{"formula": "monoclinic ordered AgAlS1.5Se0.5", "sg": "C2, #5", "case": "antimony dopant on a sulfur site (site 1 of 2), 1 out of 12", "xc": "r2SCAN+rVV10", "total spin moment m_s of the cell [μB]": 1, "largest local magnetic moment (spin contribution) [μB]": 0.257}
{"formula": "tetragonal Na4UO5 (001)", "sg": "I4/m, #87", "case": "film thickness 6.9 Å", "xc": "HISS+SOC", "remark": "doubtful: it includes the strain energy of another functional's geometry", "surface energy per unit area [J m-2]": 0.6}
{"formula": "GaAl7As8", "sg": "Amm2", "case": "Hg substituting for Al (site 4 of 4), 1 in 21", "xc": "DFT (PBEsol)", "remark": "doubtful", "substitutional energy [eV]": 1.8}
{"formula": "tetragonal ordered Ba0.25Ca0.75Se (110)", "sg": "P4/mmm, #123", "case": "film thickness 6.1 Å", "xc": "DFT (PBEsol)", "calculated energy band gap [eV]": 2.0}
{"formula": "hexagonal BaAuCu", "sg": "P-6m2, #187", "case": "cadmium dopant on a gold site, 1 out of 8", "xc": "hybrid DFT (HSE06)", "remark": "doubtful", "average DOS within approximately ±0.4 eV of the Fermi level [states/eV per atom]": 0.363}
{"formula": "trigonal ordered Hf0.8Zr0.2SeTe", "sg": "P3m1, #156", "xc": "r2SCAN+D3(BJ)", "length of lattice vector a [Å]": 3.856, "cell length c [Å]": 32.52}
{"formula": "KTl", "sg": "P63/mmc", "xc": "DFT (PBEsol)", "calculated occupied-unoccupied gap [eV]": 0.000}
{"formula": "monoclinic Ge6Si5C3", "sg": "Cm, #8", "case": "neutral antisite carbon on the germanium sublattice (site 3 of 6), supercell size: 28 atoms", "xc": "DFT (r2SCAN)", "average nearest-neighbor outward relaxation at the defect site [Å]": -0.366, "largest atomic shift in the host crystal [Å]": 0.409}